{"compound": "B2 Mn1", "space_group": "P6/mmm", "method": "r²SCAN", "remark": "not the ground state", "magnetic moment [μB/atom]": 1.0, "experimental value": "saturation moment per atom 0.0833 μB (AlB2 type, bulk magnetic measurements)"}
{"compound": "Fe1 O6 Rb1 V1", "space_group": "Imma", "method": "HSEsol", "magnetic moment [μB/atom]": 0.3}